Compound  Symmetry  Case  Functional  Remark  Result
CaInO2Cl  #12  -  MACE-MPA-0+D3(BJ) (machine-learned potential)  -  bulk elastic modulus 39 GPa
LaScTl2Se4  #10  Zn_Tl defect (site 2 of 2), substitution level 1/8  r²SCAN0  doubtful  theoretical width of the largest electronic gap close to EF 1.605 eV
Au9Sn  C2/m  -  GAM  doubtful: it includes the strain energy of another functional's geometry  ΔEf 0.0 eV per atom
L12 Pt3In  Pm-3m  Y substituting for In, 12.5% Y  r2SCAN  -  lattice parameter a 4.030 angstrom; average bond length at the dopant site (12 nearest neighbors) 2.878 angstrom; atomic volume change ΔΩ/Ω0 0.818 %
Si6C5Ge  #115  Li_i[0] defect, 48 atoms/cell  PBEsol  -  density of states within about 0.4 eV of the Fermi energy 0.102 states/eV per atom
(100) TiTa2W2Mo4 surface  #12  6.4 Å thick film  r2SCAN  -  ⟨dNN⟩ 2.613 angstrom; extent of the slab's atomic coordinates along the surface normal 5.263 angstrom; separation of the closest pair of atoms 2.510 angstrom
ordered Sn0.0625Si0.4375Ge0.5  #5  Bi_Ge defect (site 2 of 4), substitution level 1/24  SCAN  -  theoretical width of the largest electronic gap close to EF 0.394 eV; theoretical HOMO-LUMO gap 0.000 eV
AgCrP2S6  P2/c  sheet, 1 layer  HSE03  not the ground state  ionisation energy 6.6 eV
YHfN2  #166  -  HSE06  -  theoretical band-gap energy 0.0 eV
TiCl2  #12  -  LDA  -  theoretical band-gap energy 0.2 eV
(10-10) C14 Laves phase ScTc2 surface  #194  9.0 Å thick film  HSE06  -  density of states within about 0.2 eV of the Fermi energy 0.451 states/eV per atom
In2SnS5  #1  Al_In defect (site 1 of 2), substitution level 1/8  r²SCAN+D3(BJ)  -  substitution energy -1.2 eV
Y6CoBiSb  #174  -  r2SCAN  -  ΔEf -0.6 eV per atom
CaSn2Sb  #123  Sb_Sn[0] defect, 32 atoms/cell  r2SCAN  -  average outward relaxation of the first-neighbor shell around the defect 0.020 angstrom; maximum host-atom displacement 0.140 angstrom
WMoS2Se2  #10  freestanding sheet, 1-layer-thick film  HSE06+BSE  -  electron–hole binding energy of the lowest direct excitonic state 0.522 eV; optical gap (lowest bright exciton) 1.670 eV
Cs3PtO4  #139  -  SOGGA  -  density of states within about 0.2 eV of the Fermi energy 1.497 states/eV per atom
LiCdInSe3  #8  -  r2SCAN  -  theoretical minimum vertical band gap 1.546 eV
Ba3In4Ge2  #12  In_i[0] defect, 27-site supercell, all Δμ = 0 relative to the elemental phases  optB88-vdW  doubtful: it includes the strain energy of another functional's geometry  formation energy E_f 1.5 eV
NaAg3ZrS4  P-43m  -  Hartree-Fock  -  elastic stiffness constant C11 35.76 GPa; elastic stiffness constant C12 5.99 GPa; elastic stiffness constant C44 -16.60 GPa; frequency of the highest optical mode at Γ in the computed cell 375.2 cm-1
In3Ga3Se4Te2  #8  freestanding sheet, 1-layer-thick film  HSE06@PBE  -  theoretical band-gap energy 2.0 eV
CaNiIn2  Cmcm  (001) surface, 11.3 Å film  PBEsol  -  density of states within about 0.2 eV of the Fermi energy 0.659 states/eV per atom
ZrMoSeTe3  #156  V_Mo[0] defect, 24-site supercell, all Δμ = 0 relative to the elemental phases  optB86b-vdW  doubtful: it includes the strain energy of another functional's geometry  formation energy E_f 3.0 eV
(010) InAuZrTe3 surface  #11  8.1 Å thick film  PBEsol  -  specific surface energy 0.4 J m⁻²
Co3Ni  P63/mmc  neutral Ni vacancy, 24-atom cell, Co-rich  vdW-DF-cx  doubtful: it includes the strain energy of another functional's geometry  formation energy E_f 2.4 eV
ordered K0.5Na0.5C  #62  -  r²SCAN+D3(BJ)-ATM  -  mean atomic volume 19 A^3/atom
(101) NbPd surface  #123  13.8 Å thick film  r2SCAN  -  ⟨dNN⟩ 2.763 angstrom; extent of the slab's atomic coordinates along the surface normal 11.54 angstrom; separation of the closest pair of atoms 2.737 angstrom
(100) MoFePtNi surface  #119  7.2 Å thick film  BEEF-vdW  doubtful  density of states within about 0.2 eV of the Fermi energy 1.071 states/eV per atom; spin polarization near the Fermi level -16.23 %; maximum spin magnetic moment on a single atom 2.804 μB
(100) BaIrGe surface  #129  10.5 Å thick film  r2SCAN  -  specific surface energy 0.8 J m⁻²
Na2SrSnI6  #146  V_Sr[0] defect, 40-site supercell, all Δμ = 0 relative to the elemental phases  BEEF-vdW  doubtful: it includes the strain energy of another functional's geometry  formation energy E_f 6.0 eV
CsCuF3  I4/mcm  (100) surface, 9.7 Å film  rev-vdW-DF2  doubtful: it includes the strain energy of another functional's geometry  specific surface energy 0.4 J m⁻²
KOsOCl4  #2  -  HSE06+D3(BJ)  -  maximum spin magnetic moment on a single atom 0.748 μB
NiTi2O5  #63  -  rigid-ion Morse (force field)  doubtful: it relaxed to a cell whose proportions differ from the given one's by over 8%  mean atomic volume 12 A^3/atom